Calculated properties

compound	case	method	Bader atomic charge Q(P) of the reacting atom in the transition-state structure [e]	Bader atomic charge Q(Ga) of the reacting atom in the transition-state structure [e]
otherwise uncovered (110) surface of GaAs	reaction H* + H* → H2(g) (recombinative desorption) at two bonded surface atoms (Ga-H and P-H), 1.35 nm² cell	r2SCAN+rVV10	-0.73	0.82